Calculated properties

1. GeBi2In2Te7 in P-3m1, no. 164: LDA (remark: doubtful: it includes the strain energy of another functional's geometry) formation energy from the elements -0.14 eV per atom
2. CoAg2ScF7 in Imma, no. 74: PBE+U formation energy from the elements -2.64 eV per atom
3. BiCuSe2 in R-3m, no. 166: PBEsol formation energy from the elements -0.19 eV per atom [experiment: BiCuSe2 (phase not stated): formation enthalpy -105.9 kJ/mol (298 K, EMF)]
4. LaGe2TaO6 in P4/mmm: SevenNet-l3i5 (machine-learned potential) formation energy from the elements -1.59 eV per atom
5. AlFe2Mo in I4/mmm, no. 139: LAK (remark: doubtful: it relaxed to a cell whose proportions differ from the given one's by over 8%) formation energy from the elements -0.06 eV per atom
6. CoPd in C2/m: PET-OMat-S (machine-learned potential) formation energy from the elements 0.05 eV per atom
7. VTaO4 in P-421m, no. 113: PBEsol formation energy from the elements -2.70 eV per atom
8. Sn2Pd4Au3 in P-3m1, no. 164: SCAN formation energy from the elements -0.06 eV per atom
9. WSnSe5 in I4mm, no. 107: LAK (remark: doubtful: it includes the strain energy of another functional's geometry) formation energy from the elements 0.18 eV per atom
10. NbSiC2 in P3m1, no. 156: PET-MAD-S 1.6 (machine-learned potential) formation energy from the elements 0.01 eV per atom
11. PtTiS4 in P2/m, no. 10: PBE+D3(BJ) formation energy from the elements -0.86 eV per atom
12. Sr2HfTiO6 in Amm2: LDA (remark: doubtful: it includes the strain energy of another functional's geometry) formation energy from the elements -3.61 eV per atom
13. In3GaN4 in Cm: PBEsol (remark: doubtful: it includes the strain energy of another functional's geometry) formation energy from the elements -0.13 eV per atom
14. SnGeTe2 in P4/mmm, no. 123: LDA formation energy from the elements -0.16 eV per atom
15. NiCoB in Ima2, no. 46: PBEsol formation energy from the elements -0.30 eV per atom
16. WNbS2Se2 in Cm, no. 8: LDA (remark: doubtful: it includes the strain energy of another functional's geometry) formation energy from the elements -0.93 eV per atom